gaseous SiO (name: silicon monoxide) was studied in r²SCAN-D4//ωB97X-D3(BJ), where its adiabatic ionization energy equals 11.33 eV.
XeF2 adsorbed on the hydroxylated (-111) surface of monoclinic HfO2 carrying 2.3 terminal OH, 2.3 bridging OH and 2.3 H2O per nm² (coverage 0.76 per nm², reacted: split into Xe (unbound) and 2 × F (on Hf), 2 Xe-F bonds opened) was studied in r²SCAN+rVV10 (remark: not checked against measurements; other products may be lower), where its reactive adsorption energy from the gas (negative if exothermic) equals -2.86 eV.
The reaction O-H* + SiH2(NEt2)2 → O-SiH(NEt2)2* + H2 (SiH2(NEt2)2 = bis(diethylamino)silane) on a-SiO2 (4.1 OH/nm²) (in-plane cell area 1.45 nm², pressure of the gas 10 Pa) was studied in transition-state theory on rev-vdW-DF2//r²SCAN+rVV10 (remark: this method missed its lab check on sticking probabilities; one patch of a glass that a learned potential made; the adsorbed and transition states count from slightly different forms of the surface; the slab has a lower form; with estimated vibrations), where its log10 of the rate constant of the reaction from the adsorbed state in s⁻¹ (250 °C) equals -1.6.
the gas-phase dissociative ionization e⁻ + Zr(NEt2)4 → Zr(NEt2)3 + NEt2⁺ (rearranged) + 2 e⁻ was studied in ωB97M-V//ωB97X-D3(BJ) (remark: not checked against measurements), where its thermochemical threshold energy at 0 K equals 8.93 eV.